Computed values

| compound | symmetry | case | theory | result |
|---|---|---|---|---|
| Mg2Cu3As | R-3m | - | SevenNet-0 (machine-learned potential) | lowest optical phonon at the zone centre (negative if imaginary) 64.28 cm⁻¹ |
| nickel monogermanide (NiGe) | P4/nmm | -1.5% biaxial strain in the (110) plane | HISS | lowest optical phonon at the zone centre (negative if imaginary) 124.5 cm⁻¹ |
| SrZrP2O8 | P-3 | - | r²SCAN | lowest optical phonon at the zone centre (negative if imaginary) -35.05 cm⁻¹ |
| Ti2N2O | I4/mmm | - | PBEsol | lowest optical phonon at the zone centre (negative if imaginary) 200.0 cm⁻¹ |
| ScMgTlI2Br4 | C2 | - | PBEsol | lowest optical phonon at the zone centre (negative if imaginary) 26.13 cm⁻¹; mean electronic relative permittivity 4.402; long-wavelength refractive index (mean over directions) 2.098 |
| CdZn3Be2Se2Te4 | C2 | - | PBEsol | lowest optical phonon at the zone centre (negative if imaginary) 43.75 cm⁻¹ |
| Ag2CdGeSe4 | I-4 | - | PET-MAD-S 1.6 (machine-learned potential) | lowest optical phonon at the zone centre (negative if imaginary) 19.47 cm⁻¹; mean lattice thermal conductivity at 300 K 0.474 W/(m K); lattice thermal conductivity across the c axis at 300 K 0.458 W/(m K); lattice thermal conductivity along the c axis at 300 K 0.504 W/(m K); mean lattice thermal conductivity at 300 K with a single isotope of each element 0.476 W/(m K) |
| Pt2TiMgSr | I-4m2 | - | r²SCAN | lowest optical phonon at the zone centre (negative if imaginary) 98.47 cm⁻¹ |
| sodium bisulfide (NaHS) | I4/m | - | PBEsol | lowest optical phonon at the zone centre (negative if imaginary) 38.58 cm⁻¹; mean electronic relative permittivity 3.795; long-wavelength refractive index (mean over directions) 1.948; birefringence (extraordinary less ordinary index) -0.145 |
| Zn2Pt2LaBa | P-3m1 | - | HSE06 | lowest optical phonon at the zone centre (negative if imaginary) 55.49 cm⁻¹ |
| AuScC2 | Amm2 | - | HSE06 | lowest optical phonon at the zone centre (negative if imaginary) 72.60 cm⁻¹ |
| GeSiO4 | Cmmm | -1% biaxial strain in the (001) plane | r²SCAN | lowest optical phonon at the zone centre (negative if imaginary) 192.7 cm⁻¹; mean lattice thermal conductivity at 300 K 61.05 W/(m K); mean lattice thermal conductivity at 300 K with a single isotope of each element 64.50 W/(m K) |
| PdNi2Sn | P4/mmm | - | PBEsol | lowest optical phonon at the zone centre (negative if imaginary) 119.7 cm⁻¹ |
| YLaCd4 | F-43m | - | HSEsol | lowest optical phonon at the zone centre (negative if imaginary) 65.53 cm⁻¹ |
| Bi2Ba3 | R-3 | - | PET-OMat-S (machine-learned potential) | lowest optical phonon at the zone centre (negative if imaginary) 37.69 cm⁻¹ |
| HfNiP | P-6m2 | +2.4% biaxial strain in the (0001) plane, other dimensions held | HSE06 | lowest optical phonon at the zone centre (negative if imaginary) 131.7 cm⁻¹ |